Calculated properties

Q: What does r2SCAN+rVV10 give for the etch step (*O)2SiF2 + PF5(g) → (*O)SiF3 + *OPF4 (PF5 breaking the Si-O back bond) on α-quartz SiO2(0001) with 9.7 geminal silanols per nm² (1.44 nm² cell) (remark: so low a frequency is only rough)?
A: The lower bound on the transition state's imaginary frequency is 101 cm-1.

Q: What does r2SCAN+rVV10 give for the reaction Si-H* + SiH3(NSi2H6) → Si-NSi2H6* + SiH4 (ligand's swap with surface hydrogen) on 2×1-reconstructed Si(100) surface with each dimer atom capped by a single hydrogen atom (1.18 nm² cell) (remark: the saddle covers only part of the step; so low a frequency is only rough)?
A: The lower bound on the transition state's imaginary frequency is 46 cm-1.

Task: estimate the r2SCAN+rVV10 result for the reaction Bi (adatom) + As (top layer) → Bi (top layer) + As (adatom) (an adatom's exchange into the top layer) on clean GaAs(110) surface (1.35 nm² cell).
Answer: lower bound on the transition state's imaginary frequency 72 cm-1

Task: estimate the r2SCAN+rVV10 result for the reaction N-H* + Mo(C6H6)2 → N-Mo(C6H6)(C6H6·H)* on AlN(0001) with 3/4 ML NH2 and 1/4 ML NH3 on the top-layer Al atoms (1.00 nm² cell) (remark: the polar slab has an unscreened field).
Answer: lower bound on the transition state's imaginary frequency 982 cm-1

Q: What does r2SCAN+rVV10 give for the reaction Zn (adatom) + Ga (top layer) → Zn (top layer) + Ga (adatom) (an adatom's exchange into the top layer) on clean GaAs(110) surface (1.35 nm² cell)?
A: The lower bound on the transition state's imaginary frequency is 41 cm-1.

Task: estimate the r2SCAN+rVV10 result for the etch step Cl2(g) → Cl (on 1 Mg) + Cl (on 1 O) (Cl2 breaking its Cl-Cl bond) on clean MgO(100) surface (1.41 nm² cell) (remark: so low a frequency is only rough).
Answer: lower bound on the transition state's imaginary frequency 108 cm-1

Q: What does r2SCAN+rVV10 give for the etch step (*N)2(*NH)SiCl + HF(g) + HF(g) → (*N)2(*NH)SiF + HCl(g) + HF(g) (HF replacing Cl, with a second HF as the proton's relay) on β-Si3N4(0001) with 6.0 Cl and 6.0 NH per nm² (1.50 nm² cell) (remark: so low a frequency is only rough)?
A: The lower bound on the transition state's imaginary frequency is 160 cm-1.

Task: estimate the r2SCAN+rVV10 result for the reaction Si2H6(g) + H* → SiH3* + SiH4(g) (exchange with a surface group; the molecule's Si atom gives one of its own H atoms to the leaving group, and takes the surface's) at a surface Si atom on H-covered Si(001)-2×1, with one C atom just under the site (2.36 nm² cell).
Answer: lower bound on the transition state's imaginary frequency 78 cm-1

Q: What does r2SCAN+rVV10 give for the etch step (*Ge)2GeF2 + HF(g) + H2O(g) → (*Ge)GeF3 + *GeH + H2O(g) (HF breaking the Ge-Ge back bond, with H2O as the proton's relay; once the site has reacted with 1 HF) on Ge(100)-2×1 with the dangling bond of every dimer atom saturated by one H (1.28 nm² cell) (remark: so low a frequency is only rough)?
A: The lower bound on the transition state's imaginary frequency is 67 cm-1.

Q: What does r2SCAN+rVV10 give for the reaction Si2H6(g) + H* → Si2H5* + H2(g) (exchange with a surface group; the molecule's Si atom gives one of its own H atoms to the leaving group, and takes the surface's) at a surface Ge atom next to Si on H-covered Si(001)-2×1 (2.36 nm² cell)?
A: The lower bound on the transition state's imaginary frequency is 879 cm-1.

Task: estimate the r2SCAN+rVV10 result for the etch step *Ga + *OH + HF(g) + H2O(g) → *Ga-F + H2O(g) + H2O(g) (HF turning OH into H2O, with H2O as the proton's relay) on GaAs(110), with one OH on each top Ga and one H on each top As (1.35 nm² cell) (remark: the surface is metastable, as it has a lower form).
Answer: lower bound on the transition state's imaginary frequency 40 cm-1

Q: What does r2SCAN+rVV10 give for the reaction AlMe3 → AlMe2* + Me* (dissociative adsorption) on bare monoclinic HfO2(-111) (1.31 nm² cell) (remark: so low a frequency is only rough)?
A: The lower bound on the transition state's imaginary frequency is 150 cm-1.